rVV10 run on Ta3Mo3Sb2 (space group R32), on the lattice of V3Mo3Sb2 finished: DOS within ~0.2 eV of EF = 0.488 states/eV per atom
DFT (r2SCAN) run on Ru3Pt2Ni intermetallic (space group #123) finished: DOS within ~0.2 eV of EF = 1.192 states/eV per atom
DFT (PBEsol) run on La3CaAu intermetallic (space group #221), on the lattice of Sr3CaAu finished: DOS within ~0.2 eV of EF = 2.759 states/eV per atom
DFT (PBEsol) run on Sr2Fe2OSe2F2 (space group I4/mmm), at 8 GPa (remark: doubtful: two programs disagree under PBEsol) finished: DOS within ~0.2 eV of EF = 0.496 states/eV per atom, near-EF spin polarization = -9.56 %
DFT (r2SCAN) run on silver gold tin antimonide (Ag2Au2SnSb) (space group #99) finished: DOS within ~0.2 eV of EF = 0.301 states/eV per atom
DFT (r2SCAN) run on CaIrGa3 intermetallic (space group #107) finished: DOS within ~0.2 eV of EF = 0.455 states/eV per atom, Drude plasma energy ħω_p averaged over directions = 5.608 eV, intraband plasma frequency ωp (E ∥ ab) = 5.856 eV, intraband plasma frequency ωp (E ∥ c) = 5.075 eV, direction-averaged ρλ = 11.62 10⁻¹⁶ Ω m², product of resistivity and electron mean free path in the ab plane = 10.75 10⁻¹⁶ Ω m²
WC run on BaNi3 (space group R-3m), +2% uniaxial strain along [0001], other dimensions held finished: DOS within ~0.2 eV of EF = 0.996 states/eV per atom, mean magnitude of the group velocity on the Fermi surface = 2.633 10⁵ m/s
rev-vdW-DF2 run on Ta3W5 (space group I-4m2) finished: DOS within ~0.2 eV of EF = 0.437 states/eV per atom